Computed values

When gaseous TaFCl2⁺ (doublet, cation of: dichlorofluorotantalum) is calculated with ωB97X-D3(BJ), the harmonic frequency 1 of 6 (lowest to highest) is 40 cm⁻¹, the harmonic frequency 2 of 6 (lowest to highest) is 108 cm⁻¹, the harmonic frequency 3 of 6 (lowest to highest) is 155 cm⁻¹, the harmonic frequency 4 of 6 (lowest to highest) is 473 cm⁻¹, the harmonic frequency 5 of 6 (lowest to highest) is 494 cm⁻¹ and the harmonic frequency 6 of 6 (lowest to highest) is 767 cm⁻¹.
We ran r²SCAN+rVV10 on a gain peak (mostly the Si-H stretch of SiH bonded to three Si) in the infrared difference spectrum (after less before, reacting groups only, field normal to the surface, 20 cm-1 line width) of the step N-H* + HfCl4 → N-HfCl3* + HCl on silicon (100)-(2×1) surface with one NH2 group and one hydrogen atom per dimer and the groups lined up on one side of the row (cell covering 1.2 square nanometres) (remark: the product may have lower forms) and found that its ω_harm is 2172 cm⁻¹.